DFT (PBEsol) predicts that random substitution of rhodium by iridium in Rh (Fm-3m) (N_defects/N_sites = 25.0/100) has an RMS atomic displacement from lattice sites of 0.01 Å and a peak principal strain w.r.t. the perfect crystal of equal volume, any cell, error up to 2 percentage points of 0.1 %. DFT (PBEsol) predicts that random substitution of tantalum by rhenium in Ta (Im-3m) (N_defects/N_sites = 12.0/100) has an RMS atomic displacement from lattice sites of 0.05 Å and a peak principal strain w.r.t. the perfect crystal of equal volume, any cell, error up to 2 percentage points of 0.3 %. DFT (PBEsol) gives random substitution of aluminum by copper in Al3Sc (Pm-3m) (concentration 16% on the aluminum sublattice, 12.0 per 100 sites overall) an RMS atomic displacement from lattice sites of 0.08 Å and a peak principal strain w.r.t. the perfect crystal of equal volume, any cell, error up to 2 percentage points of 0.2 %.